DFT results

Q: What does DFT-HSE06 give for Gd on Hf's site in monoclinic HfO2 in P21/c (remark: not checked against measurements)?
A: The highest stable charge is 1 e and the lowest stable charge is -1 e.

Task: estimate the DD-RSH-CAM result for Ba on the Ti site in rutile (TiO2) (remark: a further charge may be stable).
Answer: highest stable charge 0.00 e and lowest stable charge -2 e

Q: What does r2SCAN with HSE06 band edges give for Mg at an interstitial site in baddeleyite (ZrO2) (remark: a lower state may be missing; a further charge may be stable)?
A: The highest stable charge is 2 e and the lowest stable charge is 0.00 e.

Q: What does r2SCAN+rVV10 with HSE06 band edges give for S on Se's site in As2Se3 in C2/m (on the 4i site with 3 As neighbours at a mean 2.64 Å) (remark: a charge may not be stable; a further charge may be stable; this method missed its lab check)?
A: The highest stable charge is 0.00 e and the lowest stable charge is -2 e.

Q: What does DFT-HSE06 give for W on the Al site in ordered In0.75Al0.25As in P-43m, no. 215 (ordered alloy) (remark: a further charge may be stable)?
A: The highest stable charge is 1 e and the lowest stable charge is 0.00 e.

Q: What does DFT-HSE06 give for Na at an interstitial site in normal spinel MgAl2O4 (remark: a lower state may be missing; this method missed its lab check)?
A: The highest stable charge is 1 e and the lowest stable charge is 0.00 e.

Task: estimate the r2SCAN with HSE06 band edges result for Si on the F site in rutile MgF2 in P42/mnm, no. 136 (remark: a further charge may be stable).
Answer: highest stable charge 3 e

Q: What does r2SCAN with HSE06 band edges give for interstitial Cl in beta-MoSi2 in P6222 (remark: a lower state may be missing; a further charge may be stable; this method missed its lab check)?
A: The highest stable charge is 1 e and the lowest stable charge is -1 e.

Task: estimate the DD-RSH-CAM result for H on the Te site in monoclinic As2Te3 (Wyckoff letter i, multiplicity 4, bonded to 3 As, mean bond length 2.80 Å) (remark: a lower state may be missing; a charge may not be stable; a further charge may be stable; this method missed its lab check).
Answer: highest stable charge 1 e and lowest stable charge -1 e

Task: estimate the r2SCAN with HSE06 band edges result for As on the O site in ordered Hf0.5Zr0.5O2 in Cmmm, no. 65 (4g site, 1 × Hf + 2 × Zr at avg. 2.10 Å) (remark: a further charge may be stable; this method missed its lab check).
Answer: highest stable charge 5 e and lowest stable charge -1 e

Task: estimate the r2SCAN+rVV10 with HSE06 band edges result for Cu at an interstitial site in rhombohedral GeTe (remark: a lower state may be missing; this method missed its lab check).
Answer: highest stable charge 1 e and lowest stable charge 0.00 e

Q: What does DD-RSH-CAM give for O at an interstitial site in ordered Ga0.125Al0.875N in Cm, no. 8 (ordered alloy) (remark: a lower state may be missing; this method missed its lab check)?
A: The highest stable charge is 1 e and the lowest stable charge is -2 e.

Task: estimate the r2SCAN with HSE06 band edges result for Sn on the Y site in YAl3N4 in Cm, no. 8 (ordered alloy) (remark: a further charge may be stable; this method missed its lab check).
Answer: highest stable charge 1 e and lowest stable charge 0.00 e

Q: What does DFT-HSE06 give for As on the Al site in zincblende AlP?
A: The highest stable charge is 2 e and the lowest stable charge is 0.00 e.

Task: estimate the r2SCAN+rVV10 with HSE06 band edges result for vanadium (V, which isn't a vacancy) on B's site in h-BN in P63/mmc (remark: this method missed its lab check).
Answer: highest stable charge 2 e and lowest stable charge -1 e

Q: What does DFT-HSE06 give for Ba on the Ga site in ZnInGaO4 in R3m, no. 160 (remark: a further charge may be stable; not checked against measurements)?
A: The highest stable charge is 0.00 e and the lowest stable charge is -1 e.

Q: What does r2SCAN with HSE06 band edges give for Fe at an interstitial site in zincblende AlAs in F-43m, no. 216 (remark: a lower state may be missing)?
A: The highest stable charge is 2 e and the lowest stable charge is 0.00 e.

Task: estimate the r2SCAN with HSE06 band edges result for Ge on the Nb site in B-Nb2O5 (remark: this method missed its lab check).
Answer: highest stable charge 1 e and lowest stable charge -1 e

Task: estimate the DFT-HSE06 result for free-standing 2H-MoTe2 monolayer with Ge at the Mo site.
Answer: highest stable charge 1 e and lowest stable charge -1 e

Task: estimate the DFT-HSE06 result for Ge on the Te site in rhombohedral Sb2Te3 in R-3m, no. 166 (at the 6c position, 3 × Sb at ⟨d⟩ = 3.00 Å) (remark: a further charge may be stable; this method missed its lab check).
Answer: highest stable charge 0.00 e and lowest stable charge -2 e

Q: What does DD-RSH-CAM give for Si on the In site in wurtzite InN (remark: a further charge may be stable; this method missed its lab check)?
A: The highest stable charge is 1 e and the lowest stable charge is 0.00 e.

Q: What does DD-RSH-CAM give for W on Si's site in GeSi3 in P-4m2 (an ordered alloy, on the 1c site with 4 Si neighbours at a mean 2.36 Å) (remark: a charge may not be stable; this method missed its lab check)?
A: The highest stable charge is 0.00 e and the lowest stable charge is -1 e.

Q: What does DD-RSH-CAM give for Cr at an interstitial site in AlSb in F-43m, no. 216 (remark: a lower state may be missing; this method missed its lab check)?
A: The highest stable charge is 1 e.

Task: estimate the DD-RSH-CAM result for Sn on S's site in 1T-HfS2 in P-3m1 (remark: a further charge may be stable).
Answer: highest stable charge 4 e